When P_S (4-fold site) in orthorhombic MgTa₂S₄ (space group Imm2, #44) (on 1 of 20 sublattice sites) is calculated with r²SCAN, the energy of substitution is 1.59 eV. When In_Zn in tetragonal HfPd₉Zn₂ (space group P4/mmm, #123) (on 1 of 4 sublattice sites) is calculated with BEEF-vdW, the energy of substitution is -0.51 eV. When Se substituting for Mg in MgAl2O4 (space group I41/amd) (1 in 4) is calculated with LDA (remark: doubtful: it includes the strain energy of another functional's geometry), the energy of substitution is 8.30 eV. We ran SevenNet-0 (machine-learned potential) on Hg substituting for In (site 3 of 3) in In5Ga2Sb7 (space group F222) (1 in 15) and found that its energy of substitution is 0.16 eV. When Pb_Sb in rhombohedral NiSnSb (space group R3̄m, #166) (on 1 of 8 sublattice sites) is calculated with PET-OMAD-S (machine-learned potential), the energy of substitution is 0.30 eV. When Zn_In (site 1 of 4) in triclinic In₄Ga₃As₃Sb₄ (space group P1, #1) (on 1 of 8 sublattice sites) is calculated with LDA (remark: doubtful: it includes the strain energy of another functional's geometry), the energy of substitution is 0.28 eV. We ran vdW-DF-cx on Bi substituting for Se (4-fold site) in NaSe2 (space group I-42d) (1 in 32) (remark: doubtful: it includes the strain energy of another functional's geometry) and found that its energy of substitution is 0.90 eV. We ran r2SCAN+rVV10 on W_In in cubic Nb₃In (space group Pm3̄n, #223) (on 1 of 8 sublattice sites) and found that its energy of substitution is -0.33 eV. When Hg_In (site 3 of 4) in rhombohedral In₄Ga₂AlP₇ (space group R3m, #160) (on 1 of 12 sublattice sites) is calculated with r²SCAN, the energy of substitution is 1.76 eV. We ran MS-PBEl on Cu substituting for Zn in Au3Ag2Zn2 (space group C2/m) (1 in 8) (remark: doubtful: it includes the strain energy of another functional's geometry) and found that its energy of substitution is 0.43 eV. We ran HSE06+D3(BJ) on Sr_La in rhombohedral La₂SnI₂ (space group R3̄m, #166) (on 1 of 14 sublattice sites) and found that its energy of substitution is 0.69 eV. We ran r²SCAN on Nb_V in α-Zn₃V₂O₈ (on 1 of 4 sublattice sites) and found that its energy of substitution is -0.67 eV. We ran r²SCAN on W_Nb in anti-NiAs-type NbN (on 1 of 18 sublattice sites) and found that its energy of substitution is 2.14 eV. When Cd_Zn in monoclinic CuZnGaSe₃ (space group Cm, #8) (on 1 of 6 sublattice sites) is calculated with rev-vdW-DF2 (remark: doubtful: it includes the strain energy of another functional's geometry), the energy of substitution is 0.34 eV. When Bi_Y (next to 6 Se) in cubic ordered YSe₀.₇₅S₀.₂₅ (space group Pm3̄m, #221) (on 1 of 16 sublattice sites) is calculated with r²SCAN, the energy of substitution is 3.92 eV. When Mo_Mn in tetragonal Mn₂CoPtNi₂Al₂ (space group P4̄m2, #115) (on 1 of 8 sublattice sites) is calculated with SevenNet-l3i5 (machine-learned potential), the energy of substitution is 0.99 eV. We ran r²SCAN on Ge substituting for Sn in Mg2SnSiP4 (space group I-4) (1 in 8) and found that its energy of substitution is 0.11 eV. When Te_As in rhombohedral ordered Cs₁.₅Li₁.₅As (space group R3̄m, #166) (on 1 of 8 sublattice sites) is calculated with HSE06 (remark: doubtful: it includes the strain energy of another functional's geometry), the energy of substitution is -0.17 eV. We ran PBEsol on Cd_Tl in trigonal Tl₂ZrF₆ (space group P3̄m1, #164) (on 1 of 6 sublattice sites) and found that its energy of substitution is 1.77 eV. When Hf_Ta (next to 5 Ru and 3 Ta) in trigonal Ta₂Ru (space group P3̄m1, #164) (on 1 of 24 sublattice sites) is calculated with HSE06, the energy of substitution is -0.09 eV. When Mg substituting for Zn in CdHg2ZnTe4 (space group P-42m) (1 in 4) is calculated with MACE-MPA-0 (machine-learned potential), the energy of substitution is -0.79 eV. We ran MACE-MPA-0 (machine-learned potential) on Hg_In in triclinic InGa₃Al₂As₆ (space group P1, #1) (on 1 of 4 sublattice sites) and found that its energy of substitution is 0.87 eV. When Pb_Co in L10 CoPt (on 1 of 16 sublattice sites) is calculated with MACE-MPA-0 (machine-learned potential), the energy of substitution is 1.37 eV. We ran PBEsol on Pd_Co in tetragonal Ti₃IrCo₂ (space group P4/mmm, #123) (on 1 of 8 sublattice sites) (remark: doubtful) and found that its energy of substitution is -0.02 eV. When Ge_Ti in cubic Ti₂C (on 1 of 32 sublattice sites) is calculated with PBEsol, the energy of substitution is 2.57 eV. When Mo_V in D022 VPd₃ (on 1 of 8 sublattice sites) is calculated with PBEsol (remark: doubtful), the energy of substitution is 0.62 eV. We ran HSE06 on Si_C in γ-MoC (space group P6̄m2, #187) (on 1 of 18 sublattice sites) and found that its energy of substitution is 2.89 eV. When Si_P in monoclinic ordered InP₀.₂₅As₀.₇₅ (space group Pm, #6) (on 1 of 4 sublattice sites) is calculated with r2SCAN+rVV10 (remark: doubtful: it includes the strain energy of another functional's geometry), the energy of substitution is 1.71 eV. When Al_B in orthorhombic CuBSSe (space group I2₁2₁2₁, #24) (on 1 of 10 sublattice sites) is calculated with HSE06 (remark: doubtful: it includes the strain energy of another functional's geometry), the energy of substitution is -1.74 eV. We ran HSE06 on Ge substituting for Co in VCo3 (space group Pm-3m) (1 in 24) and found that its energy of substitution is -1.09 eV. When Sn_P (next to 2 Nb and 4 Ta) in triclinic TaNbAsP (space group P1, #1) (on 1 of 12 sublattice sites) is calculated with PBEsol, the energy of substitution is 3.25 eV. We ran MACE-MPA-0 (machine-learned potential) on Cu_Co (next to 4 Al and 4 Co) in cubic Co₃Al (space group Fm3̄m, #225) (on 1 of 24 sublattice sites) and found that its energy of substitution is 0.37 eV.